Q: What does r²SCAN give for scandium tantalate (Cmc2₁, no. 36) (+3% uniaxial strain along [010], other dimensions held)?
A: The average nearest-neighbour interatomic distance is 1.962 Å, the minimum first-shell coordination distance d_min of Sc is 2.080 Å and the distance from scandium to the furthest atom in its first coordination sphere is 2.554 Å.

Q: What does GGA-PBE give for TiNb2CN2 (Imm2)?
A: The D(E) averaged from about 0.2 eV below to about 0.2 eV above EF is 0.347 states/eV per atom.

Experimentally, unstrained GeO2 (rutile, P42/mnm) has a band gap of 4.68 eV.
Q: What does HSE06@PBE give for rutile germanium dioxide (-0.75% uniaxial strain along [001])?
A: The computed minimum direct energy gap is 3.506 eV.

Task: estimate the r²SCAN result for sodium lanthanum hafnium oxide (NaLaHf₂O₆) (I4̄2m, no. 121) (-2% biaxial strain in the (110) plane).
Answer: orientationally averaged effective hole mass (harmonic average) 1.123 m_0 and average of the two in-plane principal stresses (tension taken as positive) -8.631 GPa

Q: What does PET-OMat-S (machine-learned potential) give for MnZnSeTe (P3m1, no. 156) (remark: not the ground state)?
A: The elastic constant C11 is 67.44 GPa, the elastic constant C12 is 44.67 GPa, the elastic constant C13 is 39.08 GPa, the elastic constant C33 is 83.74 GPa and the elastic constant C44 is -2.10 GPa.

Task: estimate the PBE0@PBE result for AuAlSe2 (Pmn21) (-1.2% uniaxial strain along [100]) (remark: doubtful: the step to a band edge, which was taken from another method's bands, may not hold here).
Answer: computed minimum direct energy gap 1.621 eV

Experimentally, GaN (wurtzite, P63mc) has a density of 6.1 g/cm³ (300 K).
Q: What does GGA-PBE give for gallium nitride (P6̄m2, no. 187)?
A: The D_calc is 6.737 g/cc, the average nearest-neighbour interatomic distance is 2.182 Å, the length of lattice vector a is 2.979 Å, the lattice parameter c is 2.685 Å and the shortest Ga–X distance (X any atom) is 2.182 Å.

Task: estimate the mBJ result for Na3OI (Pm-3m).
Answer: orientationally averaged effective hole mass (harmonic average) 2.598 m_0

Q: What does GGA-PBE give for the Co-Au-Bi compound CoAuBi₄ (C2/m, no. 12)?
A: The D(E) averaged from about 0.2 eV below to about 0.2 eV above EF is 0.605 states/eV per atom.

Q: What does r²SCAN give for ZrV₅CN₅ (P3m1, no. 156) (+2% biaxial strain in the (0001) plane)?
A: The ε⊥ (normal to the (0001) plane) is -0.888 %.

Q: What does GGA-PBE give for gold manganese antimonide (AuMnSb) (I4̄m2, no. 119)?
A: The D_calc is 9.309 g/cc, the average nearest-neighbour interatomic distance is 2.787 Å, the length of lattice vector a is 4.583 Å, the lattice parameter c is 6.347 Å and the average of the 8 shortest interatomic distances from the Au site is 2.787 Å.

Task: estimate the GGA-PBE result for Sn₂Ge₃SiN₈ (Cm, no. 8) (+2.4% uniaxial strain along [001]).
Answer: computed minimum direct energy gap 0.984 eV

Q: What does WC give for Na₄PbCTe (R3m, no. 160)?
A: The me* is 0.77 m_0.

Q: What does revPBE give for potassium lithium bismuth chloride (K₂LiBiCl₆) (P4/mmm, no. 123)?
A: The me* is 0.21 m_0.

Task: estimate the GGA-PBEsol result for NaLiB2F8 (Amm2) (-0.5% biaxial strain in the (010) plane).
Answer: V/N 11 Å3/atom

Task: estimate the GGA-PBEsol result for AlZr2NbO8 (I-4) (-3% uniaxial strain along [001], other dimensions held) (remark: doubtful).
Answer: orientationally averaged effective hole mass (harmonic average) 1.532 m_0